Computed values

With r2SCAN+D4, we obtain for a two-dimensional (2D) nanosheet of trigonal ordered GaSe<sub>0.5</sub>S<sub>0.5</sub> (space group #156) (1 layer) a calculated minimum direct band gap of 2.808 eV.

With GGA-PBEsol, we obtain for the (110) surface of V2CrFe (space group P4/mmm) (4.0 Å film) (remark: doubtful) a density of states N(E) averaged over approximately E<sub>F</sub> ± 0.2 eV of 1.487 states/eV per atom.

With GGA-PBEsol, we obtain for a neutral C vacancy (V<sub>C</sub>) in tetragonal Si<sub>3</sub>C (space group #115) (under +1.2% of biaxial strain in the (001) plane, 32-atom cell) a density of states N(E) averaged over approximately E<sub>F</sub> ± 0.4 eV of 0.193 states/eV per atom.

With GGA-PBEsol, we obtain for a neutral Se-on-Te antisite defect (Se<sub>Te</sub>) in triclinic ordered PbSe<sub>0.5</sub>Te<sub>0.5</sub> (space group #2) (32-atom cell) an average nearest-neighbor outward relaxation at the defect site of -0.103 Å and a maximum host-atom displacement Δr<sub>max</sub> of 0.133 Å.

With GGA-PBEsol, we obtain for BaAgNiP2 (space group I-4m2) a density of states N(E) averaged over approximately E<sub>F</sub> ± 0.2 eV of 0.627 states/eV per atom.

Calculations on WMo3 (space group P4/mmm) with EAM (force field) yield a volume of 16 Å3/atom.

With PET-OMAD-S (machine-learned potential), we obtain for a neutral In-on-Ga antisite defect (In<sub>Ga</sub>) (site 1 of 3) in trigonal ordered In<sub>0.25</sub>Ga<sub>0.75</sub>Se<sub>0.25</sub>S<sub>0.75</sub> (space group #156) (32-atom cell, from the pure elements) (remark: doubtful: it includes the strain energy of another functional's geometry) a formation energy of 0.3 eV.

Calculations on tetragonal La<sub>2</sub>RuFeSi<sub>2</sub> (space group #115) with GGA-PBE yield a length of lattice vector a of 4.180 Å and a unit-cell parameter c of 7.156 Å.